Computed values

formula & system & method & kinetic energy of the WCl along the normal (at 16.49 fs) [eV] & kinetic energy of the WCl along the normal (at 34.4 fs) [eV] & kinetic energy of the WCl along the normal (at 53.82 fs) [eV] & kinetic energy of the WCl along the normal (at 74.73 fs) [eV] & kinetic energy of the WCl along the normal (at 100.56 fs) [eV] & kinetic energy of the WCl along the normal (at 135.76 fs) [eV] \\
\hline
initially bare W(110), then modified (added Cl: 1.2 per nm²) & recoil ejection of WCl from the surface, kick along the outward normal to the group WCl as a whole with ligands that it shared with its neighbours, which has 10 W-W and 2 Cl-W bonds to the surface and whose W lies 1.91 Å below the highest atom, 0.85 nm² cell at 0 K, one trajectory after a recoil of 11.95 eV & r2SCAN molecular dynamics & 10.61 & 8.72 & 6.80 & 5.07 & 3.45 & 1.94 \\